{"compound": "In4B4As3Sb5", "space_group": "Pmm2", "system": "+1.5% uniaxial strain along [100], other dimensions held", "method": "DFT (r2SCAN)", "calculated band gap [eV]": 0.00}